Simulation summary

monoclinic InAlBSb3 [Cm, #8] by DFT-r2SCAN → lattice constant a 7.332 Å, lattice constant b 4.230 Å, lattice constant c 10.63 Å, density 5.217 g/cm³, mean distance to the nearest neighbour 2.521 Å, mean distance from In to its 4 nearest neighbours 2.756 Å
ω-niobium, ε_[1-100] = +3%, uniaxial by GFN1-xTB (tight binding) (remark: without LO-TO splitting) → top optical phonon 142 cm-1
ZrAlGa2 [P4/mmm] by BEEF-vdW → energy of formation -0.43 eV/atom
cubic Nb2VMo [Fm-3m, #225] by BLYP → density of states within about 0.2 eV of the Fermi level 1.364 states/eV per atom, mean Fermi velocity 4.589 10⁵ m/s, shear modulus (Hill average) 32.68 GPa, Young's modulus (Hill average) 92.44 GPa, elastic constant C11 275.1 GPa, elastic constant C12 131.9 GPa
Ga6Se5S [P3m1], +2.4% uniaxial strain along [1-100], other dimensions held by r²SCAN+D3(BJ) → energy relative to the unstrained cell 4.441 meV/atom, uniaxial stress, positive in tension 2.419 GPa
cubic Cu2As [Fm-3m, #225] by MACE-MPA-0 (machine-learned potential) → lowest optical phonon at the zone centre (negative if imaginary) 110.7 cm⁻¹
orthorhombic NaAgS [Cmme, #67] by PBEsol+D3(BJ) (remark: doubtful: it relaxed to a cell whose proportions differ from the given one's by over 8%) → hole mass (harmonic mean over directions) 0.669 m_e
orthorhombic Ti3Zr [Cmmm, #65], using the Sc3Zr cell parameters by DFT-HSE06 → calculated band gap 0.00 eV; vs measured: unstrained Ti0.75Zr0.25 (alloy, α (hcp), P63/mmc): band gap 0 eV (a metal, no gap)
cubic Sr6ZrO8 [Fm-3m, #225], pressurized to 8 GPa by DFT-PBEsol → volume 15.9 Å³/atom
α-GeSe [Pnma], -1.5% biaxial strain in the (001) plane by DFT (LDA) → calculated band gap 0.66 eV; vs measured: unstrained GeSe (orthorhombic, Pnma): band gap 1.16 eV
tetragonal Hf2MoIn [P4/mmm, #123] by WC → calculated band gap 0.00 eV
trigonal SrRh2P2 [P3221, #154] by DFT-HSE06 → calculated smallest direct gap 0.648 eV
CaRh2TlSi [I4mm], at 5 GPa by HSE12s → calculated band gap 0.00 eV
hexagonal BaLaCu4 [P6/mmm, #191] by AM05 (remark: without LO-TO splitting) → top optical phonon 173 cm-1
trigonal Ta3ZrW2C3 [P3m1, #156] by DFT-PBEsol (remark: without LO-TO splitting) → top optical phonon 663 cm-1
tetragonal Al2Se5 [I4/m, #87], ε_[100] = -2%, uniaxial by DFT-r2SCAN → lowest optical phonon at the zone centre (negative if imaginary) 93.24 cm⁻¹, mean electronic relative permittivity 8.418, long-wavelength refractive index (mean over directions) 2.901
hexagonal Sc3NiGa2Al3 [P-62m, #189] by DFT-PBEsol → calculated band gap 0.00 eV
tetragonal MoRu2IrAl2 [I4mm, #107] by DFT-HSE06 → density of states within about 0.4 eV of the Fermi level 0.334 states/eV per atom
Ruddlesden-Popper Ba2ZrO4 [I4/mmm, #139], under biaxial strain of -4.5% in the (001) plane by GW (G₀W₀@r²SCAN) → calculated band gap 4.71 eV
cubic perovskite BaNbO3 [Pm-3m] by DFT-HSE06 → density of states within about 0.2 eV of the Fermi level 0.214 states/eV per atom
monoclinic SrZn2Cl5F [Cm, #8] by DFT-r2SCAN → mean electronic relative permittivity 2.495, long-wavelength refractive index (mean over directions) 1.579
SrTiF6 [R-3m], -0.75% biaxial strain in the (0001) plane by DFT-PBEsol → energy relative to the unstrained cell 0.611 meV/atom, mean in-plane stress, positive in tension -1.047 GPa
TaV2 [I4/mmm], on the lattice of ZrV2 by DFT-PBEsol (remark: doubtful) → resistivity from phonons at 300 K (in the basal plane) 39.70 μΩ cm, resistivity from phonons at 300 K (along c) 78.85 μΩ cm, electron-phonon coupling constant λ 1.452, electrons' mean free path at 300 K 1.343 nm
trigonal MoTi2SiC4 [P3m1, #156] by DFT-PBEsol → lowest optical phonon at the zone centre (negative if imaginary) 90.10 cm⁻¹
orthorhombic Ba2CuPtGe6 [Amm2, #38] by DFT-PBEsol → lowest optical phonon at the zone centre (negative if imaginary) 81.49 cm⁻¹
ZrO2 [Pca21] by DFT-r2SCAN → lowest optical phonon at the zone centre (negative if imaginary) 121.2 cm⁻¹, mean electronic relative permittivity 5.038, long-wavelength refractive index (mean over directions) 2.245; vs measured: ZrO2 (cubic, Fm-3m): refractive index 2.1503 (at 643.847 nm, 298 K, yttria-stabilised cubic zirconia); ZrO2 (tetragonal, P42/nmc): electronic permittivity 4.9 (orientation average)
orthorhombic GaAl3N3Sb [Amm2, #38] by rSCAN → calculated band gap 0.00 eV
tetragonal BaAg2SiSe4 [I-42m, #121], under biaxial strain of +0.5% in the (001) plane by HISS → lowest optical phonon at the zone centre (negative if imaginary) 23.18 cm⁻¹
monoclinic Rb2ZrCl2Br4 [C2/m, #12], ε_[010] = +2%, uniaxial by DFT-r2SCAN → lattice constant a 12.51 Å, lattice constant b 7.693 Å, lattice constant c 6.231 Å, density 3.637 g/cm³, mean distance to the nearest neighbour 2.755 Å, shortest distance from Br to its first shell of neighbours 2.650 Å
cubic TiNi4Ga [F-43m, #216] by DFT-r2SCAN → volume 11.9 Å³/atom
tetragonal YZr3 [P4/mmm, #123] by PET-OMat-S (machine-learned potential) → energy of formation 0.09 eV/atom
Al4P3As [P-4m2], +1% biaxial strain in the (001) plane by TASK → calculated band gap 2.32 eV